Simulation summary

formula  symmetry  theory  result
YSe3 (yttrium selenide)  C2, No. 5  r2SCAN + spin-orbit coupling  SOC-induced valence-band spin splitting 64 meV; energy separation of the spin-split conduction bands 0.00 meV; coefficient α of the linear-in-k spin splitting in the conduction band 0.08 eV Å
Ba4Br4Ge  C2/m, No. 12  r2SCAN + spin-orbit coupling  SOC-induced valence-band spin splitting 0.00 meV; coefficient α of the SOC-induced valence-band spin splitting 0.00 eV Å; energy separation of the spin-split conduction bands 0.00 meV; coefficient α of the linear-in-k spin splitting in the conduction band 0.00 eV Å
LiZrCoSn  F-43m  r2SCAN + spin-orbit coupling  SOC-induced valence-band spin splitting 0.00 meV; coefficient α of the SOC-induced valence-band spin splitting 0.09 eV Å; energy separation of the spin-split conduction bands 0.00 meV; coefficient α of the linear-in-k spin splitting in the conduction band 0.08 eV Å
Na4S5Si2  P-1, No. 2  r2SCAN + spin-orbit coupling  SOC-induced valence-band spin splitting 0.00 meV; coefficient α of the SOC-induced valence-band spin splitting 0.00 eV Å; energy separation of the spin-split conduction bands 0.00 meV; coefficient α of the linear-in-k spin splitting in the conduction band 0.00 eV Å
TiSn7O16 (titanium tin oxide)  Immm, No. 71  r2SCAN + spin-orbit coupling  SOC-induced valence-band spin splitting 0.00 meV; coefficient α of the SOC-induced valence-band spin splitting 0.00 eV Å; energy separation of the spin-split conduction bands 0.00 meV; coefficient α of the linear-in-k spin splitting in the conduction band 0.00 eV Å
H7LiO16S4  P1, No. 1  r2SCAN + spin-orbit coupling  SOC-induced valence-band spin splitting 1 meV; energy separation of the spin-split conduction bands 0.00 meV
HfO6Se2  P2_1/c, No. 14  r2SCAN + spin-orbit coupling  SOC-induced valence-band spin splitting 0.00 meV; coefficient α of the SOC-induced valence-band spin splitting 0.00 eV Å; energy separation of the spin-split conduction bands 0.00 meV; coefficient α of the linear-in-k spin splitting in the conduction band 0.00 eV Å
Sc2ZrMoO8 (scandium zirconium molybdenum oxide)  Cmmm, No. 65  r2SCAN + spin-orbit coupling  SOC-induced valence-band spin splitting 0.00 meV; coefficient α of the SOC-induced valence-band spin splitting 0.00 eV Å; energy separation of the spin-split conduction bands 0.00 meV; coefficient α of the linear-in-k spin splitting in the conduction band 0.00 eV Å
C4H11N2O6P  P2_1, No. 4  r2SCAN + spin-orbit coupling  SOC-induced valence-band spin splitting 0.00 meV; energy separation of the spin-split conduction bands 0.00 meV
AsCr2HK2O10  P3_221, No. 154  r2SCAN + spin-orbit coupling  SOC-induced valence-band spin splitting 0.00 meV; energy separation of the spin-split conduction bands 0.00 meV
Ba2RhNbO6  Fm-3m  r2SCAN + spin-orbit coupling  SOC-induced valence-band spin splitting 0.00 meV; coefficient α of the SOC-induced valence-band spin splitting 0.00 eV Å; energy separation of the spin-split conduction bands 0.00 meV; coefficient α of the linear-in-k spin splitting in the conduction band 0.00 eV Å
Cs2Na3InO4 (cesium sodium indium oxide)  P2_1/c, No. 14  r2SCAN + spin-orbit coupling  SOC-induced valence-band spin splitting 0.00 meV; coefficient α of the SOC-induced valence-band spin splitting 0.00 eV Å; energy separation of the spin-split conduction bands 0.00 meV; coefficient α of the linear-in-k spin splitting in the conduction band 0.00 eV Å
NaTl3F6 (sodium thallium fluoride)  Fm-3m, No. 225  r2SCAN + spin-orbit coupling  SOC-induced valence-band spin splitting 0.00 meV; coefficient α of the SOC-induced valence-band spin splitting 0.00 eV Å; energy separation of the spin-split conduction bands 0.00 meV; coefficient α of the linear-in-k spin splitting in the conduction band 0.00 eV Å
CsSrHF2  P4/mmm  r2SCAN + spin-orbit coupling  SOC-induced valence-band spin splitting 0.00 meV; coefficient α of the SOC-induced valence-band spin splitting 0.00 eV Å; energy separation of the spin-split conduction bands 0.00 meV; coefficient α of the linear-in-k spin splitting in the conduction band 0.00 eV Å
C12H10N2O3  P-1, No. 2  r2SCAN + spin-orbit coupling  SOC-induced valence-band spin splitting 0.00 meV; coefficient α of the SOC-induced valence-band spin splitting 0.00 eV Å; energy separation of the spin-split conduction bands 0.00 meV; coefficient α of the linear-in-k spin splitting in the conduction band 0.00 eV Å
MoO12P2Zr2  Pbcn, No. 60  r2SCAN + spin-orbit coupling  SOC-induced valence-band spin splitting 0.00 meV; coefficient α of the SOC-induced valence-band spin splitting 0.00 eV Å; energy separation of the spin-split conduction bands 0.00 meV; coefficient α of the linear-in-k spin splitting in the conduction band 0.00 eV Å
CsLaGe2O6  C2/c  r2SCAN + spin-orbit coupling  SOC-induced valence-band spin splitting 0.00 meV; coefficient α of the SOC-induced valence-band spin splitting 0.00 eV Å; energy separation of the spin-split conduction bands 0.00 meV; coefficient α of the linear-in-k spin splitting in the conduction band 0.00 eV Å
Ba5As4  Cmce  r2SCAN + spin-orbit coupling  SOC-induced valence-band spin splitting 0.00 meV; coefficient α of the SOC-induced valence-band spin splitting 0.00 eV Å; energy separation of the spin-split conduction bands 0.00 meV; coefficient α of the linear-in-k spin splitting in the conduction band 0.00 eV Å
Ba2NbO6Sb  Pmmn, No. 59  r2SCAN + spin-orbit coupling  SOC-induced valence-band spin splitting 0.00 meV; coefficient α of the SOC-induced valence-band spin splitting 0.00 eV Å; energy separation of the spin-split conduction bands 0.00 meV; coefficient α of the linear-in-k spin splitting in the conduction band 0.00 eV Å
AgBSe2  P-1, No. 2  r2SCAN + spin-orbit coupling  SOC-induced valence-band spin splitting 0.00 meV; coefficient α of the SOC-induced valence-band spin splitting 0.00 eV Å; energy separation of the spin-split conduction bands 0.00 meV; coefficient α of the linear-in-k spin splitting in the conduction band 0.00 eV Å
C3H18ClLaNO13P3  Cc  r2SCAN + spin-orbit coupling  SOC-induced valence-band spin splitting 0.00 meV; energy separation of the spin-split conduction bands 0.00 meV
Rb2CuVSe4  Fddd  r2SCAN + spin-orbit coupling  SOC-induced valence-band spin splitting 0.00 meV; coefficient α of the SOC-induced valence-band spin splitting 0.00 eV Å; energy separation of the spin-split conduction bands 0.00 meV; coefficient α of the linear-in-k spin splitting in the conduction band 0.00 eV Å
CaO8P2Zn2  P-1, No. 2  r2SCAN + spin-orbit coupling  SOC-induced valence-band spin splitting 0.00 meV; coefficient α of the SOC-induced valence-band spin splitting 0.00 eV Å; energy separation of the spin-split conduction bands 0.00 meV; coefficient α of the linear-in-k spin splitting in the conduction band 0.00 eV Å
K2UB2O7  C2/c  r2SCAN + spin-orbit coupling  SOC-induced valence-band spin splitting 0.00 meV; coefficient α of the SOC-induced valence-band spin splitting 0.00 eV Å; energy separation of the spin-split conduction bands 0.00 meV; coefficient α of the linear-in-k spin splitting in the conduction band 0.00 eV Å
Na2CaHfSe4  P2/m  r2SCAN + spin-orbit coupling  SOC-induced valence-band spin splitting 0.00 meV; coefficient α of the SOC-induced valence-band spin splitting 0.00 eV Å; energy separation of the spin-split conduction bands 0.00 meV; coefficient α of the linear-in-k spin splitting in the conduction band 0.00 eV Å
LiCeBiS4 (lithium cerium bismuth sulfide)  Imma, No. 74  r2SCAN + spin-orbit coupling  SOC-induced valence-band spin splitting 0.00 meV; coefficient α of the SOC-induced valence-band spin splitting 0.00 eV Å; energy separation of the spin-split conduction bands 0.00 meV; coefficient α of the linear-in-k spin splitting in the conduction band 0.00 eV Å
Sr2GeO4  P21/m  r2SCAN + spin-orbit coupling  SOC-induced valence-band spin splitting 0.00 meV; coefficient α of the SOC-induced valence-band spin splitting 0.00 eV Å; energy separation of the spin-split conduction bands 0.00 meV; coefficient α of the linear-in-k spin splitting in the conduction band 0.00 eV Å
InLaO6Te  P-31c, No. 163  r2SCAN + spin-orbit coupling  SOC-induced valence-band spin splitting 0.00 meV; coefficient α of the SOC-induced valence-band spin splitting 0.00 eV Å; energy separation of the spin-split conduction bands 0.00 meV; coefficient α of the linear-in-k spin splitting in the conduction band 0.00 eV Å
C2LiLuN4  Pbcn, No. 60  r2SCAN + spin-orbit coupling  SOC-induced valence-band spin splitting 0.00 meV; coefficient α of the SOC-induced valence-band spin splitting 0.00 eV Å; energy separation of the spin-split conduction bands 0.00 meV; coefficient α of the linear-in-k spin splitting in the conduction band 0.00 eV Å
SrNiF6 (strontium nickel fluoride)  R-3m, No. 166  r2SCAN + spin-orbit coupling  SOC-induced valence-band spin splitting 0.00 meV; coefficient α of the SOC-induced valence-band spin splitting 0.00 eV Å; energy separation of the spin-split conduction bands 0.00 meV; coefficient α of the linear-in-k spin splitting in the conduction band 0.00 eV Å
HgGa2Br8 (mercury gallium bromide)  C2/m, No. 12  r2SCAN + spin-orbit coupling  SOC-induced valence-band spin splitting 0.00 meV; coefficient α of the SOC-induced valence-band spin splitting 0.00 eV Å; energy separation of the spin-split conduction bands 0.00 meV; coefficient α of the linear-in-k spin splitting in the conduction band 0.00 eV Å
BiN9  P-1, No. 2  r2SCAN + spin-orbit coupling  SOC-induced valence-band spin splitting 0.00 meV; coefficient α of the SOC-induced valence-band spin splitting 0.00 eV Å; energy separation of the spin-split conduction bands 0.00 meV; coefficient α of the linear-in-k spin splitting in the conduction band 0.00 eV Å